rev-vdW-DF2//r2SCAN+rVV10 gives the reaction C4H12NSi* + H2 → C4H13NSi + H* at a full inhibitor layer of bis(dimethylamino)dimethylsilane (bound by SiMe2(NMe2)2 + H* → SiC4H12N* + C2H7N; 2.3 per nm²) on hydroxylated monoclinic ZrO2 (-111) surface with a bridging OH density of 4.5 nm⁻² (1.33 nm² cell) (remark: r2SCAN+rVV10 missed its lab check on layers' densities and losses) a ΔE, separated reactants → separated products of 1.95 eV.
RPBE//rev-vdW-DF2 gives HCOO(ads) on Ru(0001) (1.02 nm² cell) a mean formation energy per adsorbate at 1.0 per nm², referenced to H2O(g), CH4(g) and H2(g) of 1.57 eV, a mean formation energy per adsorbate at 4.9 per nm², referenced to H2O(g), CH4(g) and H2(g) of 1.60 eV, a mean formation energy per adsorbate at 5.9 per nm², referenced to H2O(g), CH4(g) and H2(g) of 1.62 eV, a mean formation energy per adsorbate at 6.9 per nm², referenced to H2O(g), CH4(g) and H2(g) of 1.65 eV, a mean formation energy per adsorbate at 7.9 per nm², referenced to H2O(g), CH4(g) and H2(g) of 1.73 eV and a mean formation energy per adsorbate at 8.8 per nm², referenced to H2O(g), CH4(g) and H2(g) of 2.07 eV.